BiLa₂Te (11-20) surface [#166], 9.2 Å thick / GGA-PBEsol / average DOS within approximately ±0.2 eV of the Fermi level: 0.576 states/eV per atom
Al₆Ni₃Co₂Rh [#99], Ga_Al defect (site 4 of 6), 1/24 substitution / GGA-PBEsol (remark: doubtful) / total magnetization of the cell: 1.218 μ_B
Mo₂Hf₂C₃Si [#156] / r²SCAN / average DOS within approximately ±0.4 eV of the Fermi level: 0.409 states/eV per atom
Ba2HfSe4 [I4/mmm], (100) surface, 7.7 Å film / GGA-PBEsol / calculated E_g^dir: 0.992 eV
V3Mo2Pd [P4/mmm], neutral Pd vacancy, 24-atom cell / HISS / average DOS within approximately ±0.4 eV of the Fermi level: 0.539 states/eV per atom
Ta3VN4 [P-6m2] / r²SCAN / ΔH_f: -1.30 eV atom⁻¹
InAuTe₂ [#49] / rVV10 / volume per atom: 33.7 Å3/atom
Ga₂ScYN₄ [#10], neutral V_Y defect, pure-element reservoirs, 32-atom supercell / DFT-LDA (remark: doubtful: it includes the strain energy of another functional's geometry) / defect formation energy: 8.55 eV